a-In-Ga-O (cation ratio In:Ga = 1:2), metal atom (of those within 4 Å) whose 1s level changes most at interstitial H (charge +1)
functional: LAK ΔSCF on r²SCAN geometries
remark: not checked against measurements; a learned potential made the glass; some sites aren't minima in HSE06; some sites include a lasting rearrangement of the glass
intersite spread in the chemical shift of the In 3d photoelectron binding energy (1σ, restricted to the 11 sites where that atom is In): 0.28 eV